First-principles data

| Crystal | Symmetry | System | Functional | Remark | Result |
|---|---|---|---|---|---|
| NaSrP | P-62m | - | HSE06 | - | computed direct band gap 2.00 eV; computed fundamental gap including spin–orbit effects 1.99 eV |
| Cu2Al2Te3S | C2 | neutral missing copper atom (v_{Cu}), Cu-rich limit | r2SCAN+rVV10 | - | E_form 0.22 eV |
| Ruddlesden-Popper Ca2MnO4 | I41/acd | - | r2SCAN+U | - | weighted surface energy γ̄ (Wulff shape) 1.078 J/m2; percentage area of the main crystallographic form in the equilibrium habit 40 %; flatness of the equilibrium crystal shape 1.22; elongation of the equilibrium crystal habit 1; degree of sphericity of the equilibrium crystal habit 0.86; formation energy of a 5 nm nanoparticle -2.676 eV per atom |
| Cu3Au-type MnPt3 | - | - | r2SCAN | - | weighted surface energy γ̄ (Wulff shape) 1.91 J/m2; percentage area of the main crystallographic form in the equilibrium habit 56 %; flatness of the equilibrium crystal shape 1; elongation of the equilibrium crystal habit 1; degree of sphericity of the equilibrium crystal habit 0.94; formation energy of a 5 nm nanoparticle -0.287 eV per atom |
| Cr6O11 | P-1 | - | r2SCAN+U | - | shear modulus of elasticity 115 GPa; modulus of elasticity 295 GPa |
| bowieite (Rh2S3) | - | (100)-oriented surface | r2SCAN | - | ionisation energy 5.25 eV |
| Co3InSn2 | P6/mmm | - | r2SCAN | - | maximum local magnetic moment 1.21 μB; saturation magnetic polarisation J_s 0.00 T; magnitude of the spin polarisation P at the Fermi energy 0.00 %; energy of the lowest non-ferromagnetic order relative to the ferromagnetic state -32 meV per magnetic atom |
| SnSi2O6 | C2/c | - | r2SCAN+rVV10 | - | m*_DOS,e 0.49 m0; hole density-of-states effective mass 7.56 m0; smallest vertical gap to the next band up among states near the conduction band edge 2.12 eV; m*_e along the lightest axis 0.44 m0; electron effective mass in the heaviest direction 0.57 m0; energy separation between the CBM and the opposite-spin conduction band edge 0.00 eV |
| CuGaGeTe4 | I-4 | neutral missing tellurium atom (v_{Te}) | r2SCAN+rVV10 | - | vacancy-induced change in total magnetic moment 0.00 μB |
| Ta4V9 | R-3m | (01-15)-oriented surface | r2SCAN | - | γ_surf 2.74 J/m2 |
| Zr2N | P42/mnm | (111)-oriented surface | PBEsol | - | vacuum work function 3.88 eV |
| Ag3InGa2Se6 | I-4 | interstitial P | the study of a defect (r2SCAN+rVV10, against HSE06's band edges) | - | formation energy of the defect with the Fermi level at mid-gap, under growth conditions that favour it 2.20 eV; formation energy of the interstitial with the Fermi level at midgap, referenced to the pure element 2.20 eV |
| Sb2Te2S | R-3m | (0001)-oriented surface | r2SCAN+D4 | - | ionisation energy 5.00 eV |
| Cu3AsSe2S2 | C2 | - | r2SCAN | - | mean atomic volume 19.7 Å³ per atom |
| Na2Ag4In3 | P-3m1 | (0001)-oriented surface | r2SCAN | - | γ_surf 0.45 J/m2 |
| Ti3TaC2 | R-3m | (01-15)-oriented surface | r2SCAN | - | γ_surf 2.34 J/m2 |
| Ca2ZnAsN | P21/m | - | r2SCAN | - | magnetic moment 0.00 Bohr magnetons per atom |
| As16S17 | P2 | - | r2SCAN+rVV10 | - | mass per unit volume 3.37 g/cm³; energy relative to the most stable decomposition products 26 meV/atom; cohesion energy 3.21 eV per atom |
| beta-MoB | - | (111)-oriented surface | RPBE | - | E_ad of N using RPBE -0.78 eV |
| Tb2OsAl4Si2 | I4/mmm | - | r2SCAN | - | formation energy per atom -0.66 eV per atom |
| Cd2Ga2O5 | Pbca | - | HSE06 | - | computed direct band gap 2.35 eV |
| CaGeO3 perovskite | Pnma | cobalt in an interstitial position (Co_{i}) | r2SCAN, against HSE06's band edges | - | energy separation between the deepest defect level and the nearest band edge 1.32 eV |
| Rb16Hg7MnF32 | P4/mmm | - | r2SCAN0 | the magnetic order is undecided | magnetic moment 0.09 Bohr magnetons per atom |
| Zr3Ni5 | Cmcm | - | r2SCAN | - | computed electronic band gap 0.00 eV |
| YTiSi | P4/nmm | - | r2SCAN+rVV10 | - | formation energy per atom -0.75 eV per atom |
| HoSc(BO3)2 | R-3 | - | HSE06 | 4f levels left out | computed electronic band gap 6.60 eV |
| α-Cu2As2O7 | - | - | r2SCAN | - | incompressibility 77 GPa |
| La3YO6 | Ia-3 | - | HSE06 | - | computed direct band gap 4.77 eV |
| B1 MgTe | - | - | r2SCAN | - | magnetic moment 0.00 Bohr magnetons per atom |
| ScNi4Zn | F-43m | face: (1 1 0) | r2SCAN+rVV10 | - | γ_(110) for the most stable termination 1.84 J/m2; (110) work function for the energetically most favorable termination 3.87 eV |
| RuZn4 | I4/m | - | r2SCAN | the magnetic order is undecided | magnetic moment 0.03 Bohr magnetons per atom |
| Pt6Si5 | P21/m | (20-1)-oriented surface | RPBE | - | γ_surf 1.30 J/m2 |